DFT results

Calculations on an O atom (bonded to 1 Ga and 3 Zn at 1.94 to 2.11 Å) in melt-quenched amorphous InGaZnO4 (quench rate 270 K/ps) (pristine structure from quench run 7) with r²SCAN with semicore states (remark: such values missed their lab check; a learned potential made the glass) yield a quadrupole coupling C_Q of ¹⁷O of -2.41 MHz.